With HSE06, we obtain for the (10-17) surface of ilmenite-type ZnTiO3 [R-3] (ending in O over Zn, O and Ti2O2, from the bulk band edges) a CBM depth below vacuum of 3.36 eV.
Calculations on the (010) surface of BaSbF5 [Pbcm] (ending in 2 F over Sb, from the bulk band edges) with r²SCAN yield a CBM depth below vacuum of 1.95 eV.
With r2SCAN+rVV10, we obtain for the (0 1 0) facet of Bi(HSeO3)(SeO3) [Cmc21] (terminated by O over H, from the bulk band edges) a CBM depth below vacuum of 2.96 eV.
Calculations on the (10-1) surface of C16H36Ag2N4O5 [C2] (ending in H (out of 3 H) over H (out of CH3O), C, CH2O (out of CH3O), 2 H, 2 H (out of 3 H) and O, from the bulk band edges) with HSE06 yield a CBM depth below vacuum of 0.44 eV.
Calculations on the (1 0 0) facet of La3SbO3 [C2/m] (terminated by O over La2Sb, from the bulk band edges) with HSE06 yield a CBM depth below vacuum of 1.45 eV.
Calculations on the (1 0 -1) facet of Ba2GeTe2S2 [P21/m] (terminated by Ba over Te and 2 S, from the bulk band edges) with r2SCAN+rVV10 yield a CBM depth below vacuum of 3.05 eV.
Calculations on the (0 1 0) facet of SrCaYRuO6 [Pc] (terminated by O over O and Ca, from the bulk band edges) with HSE06 yield a CBM depth below vacuum of 4.02 eV.
With r2SCAN+rVV10, we obtain for the (1 0 1) facet of BaAu2S2 [I41/amd] (terminated by half a plane of Au over BaS, from the bulk band edges) a CBM depth below vacuum of 2.72 eV.